Computed values

HSE gives Sr6SnGeNF in F-43m a theoretical band gap of 0.37 eV.